With ωB97X-D3(BJ), we obtain for the gas-phase proton-transfer ligand exchange between CrO₂Cl₂ and (CH₃)₂NNH₂ forming CrO₂(CH₃N(CH₃)NH)Cl + HCl a Cr-Cl distance (reacting bond in the first reactant) of 2.11 Å, a Cr-Cl Mayer bond order (reacting bond in the first reactant) of 1.05, a Hirshfeld charge on the Cr in the first reactant of 0.70 e, a H-N distance (reacting bond in the second reactant) of 1.01 Å and a H-N Mayer bond order (reacting bond in the second reactant) of 0.99.